| formula | symmetry | case | functional | remark | result |
|---|---|---|---|---|---|
| pentatitanium trisilicide (Ti<sub>5</sub>Si<sub>3</sub>) | P6<sub>3</sub>/mcm | interstitial helium, He partial pressure 1 bar, compound phases not considered | PBEsol on rescaled r2SCAN geometries | not checked against measurements | log10 of the helium solubility (atoms per host atom) at 100 °C -35.5; log10 of the helium solubility (atoms per host atom) at 400 °C -22.8; log10 of the helium solubility (atoms per host atom) at 800 °C -16.8 |
| free-standing brookite TiO<sub>2</sub>(010) slab with 6 cation layers | - | H<sub>2</sub>O adsorbed on both surfaces at 5 per 47 Å² each, indexed to lattice parameters 9.2, 5.4 and 5.1 Å | r2SCAN+rVV10 | not checked against measurements; some molecules are loosely bound and turn easily; sensitive to the arrangement of H; the k-mesh can miss a band edge | E<sub>vac</sub> − E<sub>VBM</sub> averaged over both surfaces 7.16 eV; mean electron affinity of the two faces 4.25 eV; computed band gap (counting any surface states) 2.91 eV |
| short-circuited Ir(111)/Hf<sub>0.5</sub>Zr<sub>0.5</sub>O<sub>2</sub>(111)/Ir(111) capacitor with the film in the ferroelectric Pca2_1 phase | - | 6 cation planes thick, ordered alloy, fcc Ir strained to fit the film, abrupt single-domain model, polarization counted from cubic fluorite, with 1/2 O removed and 1/2 F added for each outermost cation at its top interface | TASK on r2SCAN+rVV10 geometries | not checked against measurements; such voltages were far off in lab checks, mostly with the wrong sign | (φ<sub>n</sub>^top − φ<sub>n</sub>^bottom)/e at zero displacement field -0.24 V |
| bixbyite indium(III) oxide | - | ruthenium substituting for indium, In site with O coordination number 6 and average bond distance 2.18 Å, supercell moment 3 μB for charge +2, 2 μB for charge +1 | DD-r2SCAN | the host also self-traps holes; such values missed their lab check | FWHM at 0 K of the luminescence from hole capture by a centre of charge +1 0.46 eV |
| SiO2 on Si(111) (model 2) | - | Si atom (bonded to 1 O at 1.55 Å and 3 Si at 2.36 to 2.41 Å; 1.5 Å from the defect's centre; 0.7 Å into the Si from the interface) at an O dangling bond (backed by one Si) (charge -1; 0.8 Å into the amorphous SiO2 from the interface) in a stack | PBEsol ΔSCF on HSE06 geometries | atoms' shifts narrowly missed their lab check; one small model of the interface; the frozen core made Si's shifts 12% too large in test molecules | silicon 2p core-electron binding energy relative to its average inside the Si with the defect absent -0.77 eV; initial-state part of ΔE<sub>B</sub>(Si 2p) w.r.t. the mean E<sub>B</sub> of interior sites in the Si with the defect absent -1.23 eV; final-state contribution to the Si 2p core-level shift relative to the mean line inside defect-free Si 0.46 eV |
| amorphous InGaO_x (In/Ga = 1/5) | - | Ga atom (bonded to 4 O; 3.70 Å from the defect) at an O vacancy (charge 0; the missing O was bonded to 3 Ga; nearest metals Ga at 1.5 Å, Ga at 1.8 Å, Ga at 2.4 Å, Ga at 2.9 Å and In at 3.6 Å) | r2SCAN | not checked against measurements; a learned potential made the glass; with the core hole its sign may differ | initial-state Ga 1s core-level binding energy shift relative to the Ga average in the defect-free film 0.05 eV; Ga 1s binding energy shift in the initial-state approximation, relative to the same atom without the defect 0.04 eV |
| β-Si3N4(0001) with 6.0 NH2 and 6.0 NH per nm², then modified (NH2 replaced by F: 0.7 per nm²) | - | recoil ejection of SiF from the surface, kick along the outward normal to the group SiF as a whole, which has 3 Si-N bonds to the surface and whose Si lies 2.32 Å below the highest atom, 1.50 nm² cell at 0 K | HSE06 on r2SCAN geometries | not checked against measurements | single-point removal energy of neutral SiF with no geometry optimization 13.31 eV |
| a single Zr adatom at an A step (with a square microfacet) of Ni(111) | - | - | transition-state theory on r2SCAN+rVV10 with RPBE's prefactor | this method missed its lab check on barriers | step-down hop rate per path at 25 °C 0.0070 s⁻¹; step-down hop rate per path at 100 °C 4.9 s⁻¹; step-down hop rate per path at 250 °C 8500 s⁻¹; step-down hop rate per path at 400 °C 530000 s⁻¹ |
| reaction Ru(C2H5)Cp(CO)2* → Ru(C2H5)(CO)2* + (Cp)* on Ru(0001) precovered with 10.1 H per nm² | - | 1.59 nm² surface supercell | harmonic transition-state theory on rev-vdW-DF2 | this method missed its lab check on clean surfaces' barriers; the barrier may be too high, as the path starts above the reactants' lowest state; the search may have missed a lower arrangement of the layer; DFT didn't follow the whole path; may be too fast, as any rise to the separated fragments isn't counted | log₁₀ of the forward rate constant k<sub>f</sub> (s⁻¹) at 200 °C -1.3; log₁₀ of the forward rate constant k<sub>f</sub> (s⁻¹) at 300 °C 1.1; log₁₀ of the forward rate constant k<sub>f</sub> (s⁻¹) at 400 °C 2.8; log10 of the probability of reaction per impinging gas molecule at 300 °C, provided the layer does not block it 0.0 |
| silicon carbide (SiC) | F-43m | compression ∥ [111], all other σ<sub>ij</sub> = 0 | r2SCAN | - | small-strain Young's modulus 569 GPa |
| hydroxylated MgO(111) (13.1 bridging OH/nm²) | - | surface O atom (bonded to 3 Mg, and to B of the adsorbate; 0.3 Å above the adsorbate-free surface's top heavy atom) beside intact adsorbed BCl3, surface concentration Γ = 1.09 nm⁻² | PBEsol ΔSCF on r2SCAN+rVV10 geometries | its lab check passed, but had no case like this; a bond of the surface opens | binding energy E<sub>b</sub> of the oxygen 1s level with respect to the vacuum level of the surface without adsorbates (calibrated to one measured line) 533.68 eV; E<sub>B</sub>(O 1s) − E<sub>B</sub>(substrate O 1s) 1.32 eV |
| gaseous Ru(NMe2)2 | - | name: bis(dimethylamido)ruthenium | CCSD(T)//ωB97X-D3(BJ) | not checked against measurements | ionization energy without geometry relaxation 6.44 eV; AIE 6.24 eV; vertical electron affinity 0.71 eV |
| palladium silicide (Pd<sub>2</sub>Si) | P-62m | vacancy-mediated niobium diffusion, Pd sublattice, paired with V_Pd, rich limits at the elemental references or the onset of spontaneous vacancy formation, other compounds not considered | r2SCAN | this method missed its lab check; diffusion in real samples may be far faster | Q with thermal equilibrium vacancies (Pd-rich limit) 3.26 eV; Q with thermal equilibrium vacancies (Si-rich limit) 2.22 eV |
| ordered Hf<sub>0.5</sub>Zr<sub>0.5</sub>O<sub>2</sub> | Pc | carbon substituting for oxygen neighboring nitrogen substituting for oxygen, polar orthorhombic phase, Hf and Zr in alternate (001) planes, charge +3, at a 4-fold site of O and a 3-fold site of O, C1 symmetry, local vibrational mode: the 2nd highest of 3, mainly a stretch of O-C | r2SCAN | the structure may be metastable in r2SCAN | KE(defect C)/KE(mode) 0.69; fractional contribution to the kinetic energy of the mode from one oxygen atom located 1.37 Å from the defect carbon 0.27; KE(defect N)/KE(mode) 0.02 |
| carbon substituting for Si at the coincidence-matched interface of Si-terminated CoSi<sub>2</sub>(111) and bcc Ta(110) | - | substitution on the most open Si site at one solute atom per 1.22 nm², 5:8 surface-cell supercell, twisted 24.7°, Ta strained by 0.5% and -1.5% | r2SCAN | not checked against measurements; an idealized interface, with no sites tried inside the Ta | ΔE<sub>seg</sub> from a substitutional site in bulk CoSi<sub>2</sub> (negative = attractive) -2.09 eV |
| zinc-blende gallium phosphide | F-43m | phosphorus on the gallium site, net magnetization 1 μB (q = +1), 0 μB (q = 0) | HSE06 | one vibration describes it poorly; such values missed their lab check | effective phonon energy ħΩ in charge state +1, along the +1/0 configuration coordinate 25 meV; Huang-Rhys parameter for charge state 0, from the relaxed geometry of charge state +1 14; effective phonon energy ħΩ in charge state 0, along the +1/0 configuration coordinate 26 meV |